Formula	Space group	Method	Remark	Highest Γ-point phonon frequency [1/cm]
CaS2O6	R3	SevenNet-0+D3(BJ) (machine-learned potential)	without LO-TO splitting	1139